At the PBEsol level, MgPbSSe (No. 187) shows a theoretical minimum direct band gap of 0.882 eV.
According to rVV10, a two-dimensional structure of Br7Nb3S (No. 156) (1-layer-thick film) has a theoretical minimum direct band gap of 0.788 eV.
According to HSE06, a (110)-oriented ordered Sr0.8Ca0.2O surface (No. 87) (thickness t = 5.6 Å) has a theoretical minimum direct band gap of 3.035 eV.
At the HSE06 level, a (010)-oriented GeO2 surface (No. 33) (thickness t = 10.8 Å) shows a theoretical minimum direct band gap of 4.075 eV. In experiments on bulk GeO2 (rutile, P42/mnm), the band gap is 4.68 eV.
At the HSEsol level, a (010)-oriented HKO surface (No. 14) (thickness t = 5.9 Å) shows a theoretical minimum direct band gap of 4.266 eV.
At the HSE06+D3 level, a two-dimensional structure of SiTe (No. 5) (3 layers thick) shows a theoretical minimum direct band gap of 1.134 eV.
According to HSE06+D3, a sheet of ZrSnS3Se (Pmn21) (2 layers) has a theoretical minimum direct band gap of 1.625 eV.
According to HISS, a (11-20)-oriented CsLaSTe surface (No. 160) (thickness t = 6.7 Å) has a theoretical minimum direct band gap of 2.470 eV.
According to HSE06, PbSnSSe (Pm) has a theoretical minimum direct band gap of 1.464 eV.
According to HSE12, a (110)-oriented AgCs2F6Rh surface (No. 225) (thickness t = 6.2 Å) has a theoretical minimum direct band gap of 3.871 eV.
According to HSE12, a (010)-oriented AlBa2PSi surface (No. 11) (thickness t = 4.3 Å) has a theoretical minimum direct band gap of 0.927 eV.
According to HISS+SOC, a (110)-oriented AgBiSr surface (No. 216) (thickness t = 12.5 Å) has a theoretical minimum direct band gap of 0.492 eV.